Computed values

* Ni5InAl4 (space group P4/mmm): r²SCAN bulk modulus 166 GPa
* Mg2In2Te5 (space group P-3m1): r2SCAN+rVV10 bulk modulus 30 GPa